Calculated properties

Compound & Space group & System & Theory & Result \\
\hline
V-phase Sc$_{2}$AlSi$_{2}$(221) & - & - & DFT-PBEsol & surface formation energy 1.57 J m⁻² \\
Ba4HgSi & P21/m & - & DFT-r2SCAN & cell volume per atom 40.8 A^3/atom \\
Hf2TaN2 & R3m & - & DFT-PBEsol & compression modulus 257 GPa \\
KHg$_{2}$NbMo$_{2}$Te$_{3}$Se$_{3}$ & P31m, No. 157 & - & r²SCAN+rVV10 & cell volume per atom 24.9 A^3/atom \\
Mo$_{2}$In$_{8}$Ga & P4/mmm, No. 123 & - & DFT-r2SCAN & ΔE$_{f}$ 0.03 eV/atom \\
GaGe6As & I-42m & - & DFT-r2SCAN & cell volume per atom 23.0 A^3/atom \\
LuTh$_{2}$H$_{6}$ & I4/mmm, No. 139 & spin-orbit: if heavy & the bands' velocities (r²SCAN, with PBEsol's spin-orbit correction) & r2SCAN plasma frequency 3.33 eV \\
HfNb$_{5}$Mo$_{4}$ & R$\bar{3}$m, No. 166 & - & DFT-r2SCAN & cell volume per atom 17.2 A^3/atom \\
Zr3In & Pm-3m & - & isotropic Eliashberg theory in r²SCAN & T$_{c}$ (isotropic Migdal–Eliashberg) 0.5 K \\
K$_{2}$Ag(111) & I4/mcm, No. 140 & - & DFT-r2SCAN & surface formation energy 0.10 J m⁻² \\
Mg12HfV4O18 & P2/m & - & r²SCAN+U & density 4.65 g/cm³; energy relative to competing phases 34 meV atom⁻¹ \\
TiSnF$_{6}$ & P2$_{1}$, No. 4 & - & a learned potential, harmonic, on a structure that the potential relaxed and DFT didn't & wavenumber of the lowest-lying q = 0 optical phonon computed with an ML potential (negative for an unstable mode) 13 cm^-1; maximum phonon frequency at Γ from a machine-learned interatomic potential (no NAC) 714 cm^-1; lowest cell-doubling zone-boundary phonon frequency (MLIP, imaginary modes shown as negative) 27 cm^-1; largest imaginary phonon frequency from a machine-learning potential (given as negative, 0 if none) 0 cm^-1; MLIP maximum phonon frequency 757 cm^-1; first moment of the normalised phonon DOS from a machine-learned potential 276 cm^-1 \\